DFT results

bare Ru(0001) surface relative to amorphous Ta2O5 with 4.7 OH nm⁻², initial uptake of tricarbonyl(trimethylenemethane)ruthenium after the inhibitor trimethoxy(propyl)silane (100 Pa; a full layer wherever it stays), partial pressure of the precursor: 10 Pa
functional: transition-state theory on optB88-vdW//r²SCAN+rVV10 (no better than guessing on published processes)
remark: r2SCAN+rVV10 missed its lab check on sticking probabilities; first steps on ideal surfaces, not a film's selectivity; one patch of a glass that a learned potential made; the limits are for a further step that takes 1 s or no time; the slab has a lower form; this approach missed its lab check on selectivity; uptake on Ru(0001) may be too high; uptake on Ta2O5 may be too high
lower limit of log10 of the uptake-rate ratio Ru(0001)/Ta2O5 at 250 °C: 3.1
upper bound on log10 of the uptake-rate ratio, Ru(0001) to Ta2O5, at 250 °C: 4.5